First-principles data

* cubic lead zirconate: GGA-PBEsol electron band mass 0.26 mₑ
* MgZrTiO5 [Amm2], +4.5% shear strain between [100] and [010]: GGA-PBEsol (remark: doubtful) electron band mass 2.90 mₑ